Computed values

HfPbGe2O8 [C2/m] was studied in GGA-PBEsol (remark: without LO-TO splitting), where its top zone-centre optical mode equals 769 cm-1.